Computed values

wurtzite ZnO (P63mc), Pt on Zn's site, charge -1, spin 1/2, about Cs symmetry, nucleus: Zn with 4 O at 1.96 to 1.97 Å, 5.02 Å from the atom with the most spin | r²SCAN on HSE06 geometries (remark: the isotropic part lacks core polarization) | isotropic ⁶⁷Zn hyperfine coupling a 7.09 MHz | axial ⁶⁷Zn hyperfine coupling b (A∥ = a + 2b) 0.59 MHz